Computed values

VHf3C4 in Pm-3m, Ta substituting for Hf (Ta_Hf), 1 in 12 / PBEsol / density of states within about 0.4 eV of the Fermi level 0.347 states/eV per atom
Pd6PtCr in P4/mmm, Au substituting for Pt (Au_Pt), 1 in 4 / HSE06 / density of states within about 0.4 eV of the Fermi level 0.708 states/eV per atom / spin polarisation near the Fermi level 57.66 % / largest spin moment on one atom 3.721 μB
Sn2HfSc3C2 in P3m1, neutral Sc-on-Hf antisite (Sc_Hf), 32-atom cell / r2SCAN / density of states within about 0.4 eV of the Fermi level 0.331 states/eV per atom
LaIr2SnGe in P4/nmm / HSE06 / density of states within about 0.4 eV of the Fermi level 0.448 states/eV per atom
NiAg4Al5 in Pm, neutral Al vacancy (site 4 of 5), 40-atom cell / WC / density of states within about 0.4 eV of the Fermi level 0.303 states/eV per atom
PdLaP in P6_3/mmc, Ba substituting for La (Ba_La), 1 in 8 / vdW-DF-cx (remark: doubtful) / density of states within about 0.4 eV of the Fermi level 0.216 states/eV per atom
WCr2MnO8 in Cmmm, neutral O vacancy (V_O) (next to 2 Cr and 1 Mn), 24-atom cell / PBEsol (remark: not the ground state) / density of states within about 0.4 eV of the Fermi level 0.424 states/eV per atom / spin polarisation near the Fermi level 46.69 % / net spin moment of the cell 18.01 μB / largest spin moment on one atom 3.168 μB
Ir2TaZrSi2 in P2_1/m, Al substituting for Si (Al_Si) (9-fold site), 1 in 8 / PBEsol / density of states within about 0.4 eV of the Fermi level 0.505 states/eV per atom
BaSrAu4Al2Sn2 in Imma / r2SCAN (remark: doubtful) / density of states within about 0.4 eV of the Fermi level 0.407 states/eV per atom
Ag2Mo5 in I4/mmm / r²SCAN+D3(BJ)+SOC / density of states within about 0.4 eV of the Fermi level 0.784 states/eV per atom
Co2B in I4/mcm, vanadium substituting for Co, 25% V / PBEsol+SOC / density of states within about 0.4 eV of the Fermi level 0.962 states/eV per atom / net spin moment of the cell 2.576 μB / largest spin moment on one atom 0.914 μB / largest orbital moment on one atom, in size 0.029 μB
NbFeF6 in Fm-3m, vanadium substituting for Nb, 1 in 4 / PBEsol / density of states within about 0.4 eV of the Fermi level 0.602 states/eV per atom / spin polarisation near the Fermi level -55.40 % / net spin moment of the cell 15.54 μB / largest spin moment on one atom 3.565 μB
AlW6Mo in C2/m / AM05 / density of states within about 0.4 eV of the Fermi level 0.570 states/eV per atom
GeBi2Se4 in R-3m, under +0.8% of biaxial strain in the (0001) plane (on the ordered crystal's own axes) / r2SCAN / density of states within about 0.4 eV of the Fermi level 0.438 states/eV per atom
Ni8PtCoMn2 in P2/m, neutral Ni-on-Mn antisite (Ni_Mn), 24-atom cell / PBEsol / density of states within about 0.4 eV of the Fermi level 1.399 states/eV per atom / spin polarisation near the Fermi level -25.45 % / net spin moment of the cell 22.62 μB / largest spin moment on one atom 3.044 μB
In7Au2Ba3 in R-3m / TASK / density of states within about 0.4 eV of the Fermi level 0.423 states/eV per atom
MoW5Ta2 in Pbam, neutral W vacancy (V_W) (site 2 of 3), 32-atom cell / r²SCAN+SOC / density of states within about 0.4 eV of the Fermi level 0.510 states/eV per atom
SnSi5 in P3m1, neutral interstitial H (H_i), 36-atom cell / r2SCAN / density of states within about 0.4 eV of the Fermi level 0.173 states/eV per atom
AlPdPt in Pnma / SG4 / density of states within about 0.4 eV of the Fermi level 0.344 states/eV per atom
NbSe2 in P6_3/mmc, N substituting for Se (N_Se) (site 1 of 2), 12.5% N / r2SCAN / density of states within about 0.4 eV of the Fermi level 0.485 states/eV per atom
In4SnMgSe8 in R3m, neutral Se vacancy (V_Se) (next to 3 In and 1 Sn), 28-atom cell / HSE06 (remark: doubtful: the average over energy may be far from the value at the Fermi level itself, and can even change the other way) / density of states within about 0.4 eV of the Fermi level 0.051 states/eV per atom
Hf3ScN2 in P-3m1, neutral interstitial H (H_i), 36-atom cell / MS0 / density of states within about 0.4 eV of the Fermi level 0.641 states/eV per atom
damiaoite (In2Pt) / LAK / density of states within about 0.4 eV of the Fermi level 0.362 states/eV per atom
BaZn2GaP in I4mm / OFR2 / density of states within about 0.4 eV of the Fermi level 0.188 states/eV per atom